formula, symmetry, case, method, remark, result
Y₂C₃N₆, No. 2, "Ir substituting for Y (Ir_Y), 1-in-6 replacement", r2SCAN, doubtful: the result may have an error that comes from the set-up or the analysis, mean dopant-site bond length (CN = 7) 2.240 Å
V5Se4, I4/m, "Pb substituting for V (7-fold site), 1 in 15", PBEsol, -, mean dopant-site bond length (CN = 7) 3.064 Å; volume change per atom 28.88 %